First-principles data

With WC, we obtain for ZrSiO4 (I41/amd, tetragonal) a theoretical band gap of 4.57 eV. In the lab, ZrSiO4 (I41/amd) shows a band gap of 6.5 eV (body-centred tetragonal, approximate experimental value).
With GGA-PBE, we obtain for Li3As (P63/mmc) a hole mass (harmonic mean over directions) of 0.478 m_e.
Calculations on Cr3Si-type Mo3Si with GGA-PBEsol yield an electron-phonon coupling constant λ of 0.408 and an electrons' mean free path at 300 K of 7.636 nm.
Calculations on TiRuGe (P4/nmm, tetragonal) with r²SCAN yield a lowest optical phonon at the zone centre (negative if imaginary) of 141.2 cm⁻¹.